Simulation summary

trigonal Al2Se3 (aluminium selenide) (#156), H(i)[0], selenium-rich, 45 atoms/cell by r2SCAN+D3(BJ)-ATM → formation energy 1.51 eV
FePtNi2 (I4/mmm), neutral Ni-on-Fe antisite (site 2 of 2), 48-atom cell by r2SCAN meta-GGA → average displacement of first-nearest-neighbor atoms away from the defect site 0.002 angstrom, largest displacement magnitude among host-lattice atoms 0.016 angstrom